DFT results

Calculations on PtP₂O₂ (R3̄m) with vdW-DF-cx yield a formation energy of -0.16 eV/atom.

With r²SCAN+rVV10, we obtain for Al₂Ru₃Si (Cmmm) ((100) biaxial strain, ε = +1.5%) a density of states within about 0.2 eV of the Fermi level of 0.569 states/eV per atom.

Calculations on Al₂Zn₅ (C2/c) with DFT (r2SCAN) yield a formation energy of 0.07 eV/atom.

With DFT (r2SCAN), we obtain for PdCoZr₂Si₂ (C2/m) a mean distance from the Pd site to its 10 nearest neighbours of 2.726 Å.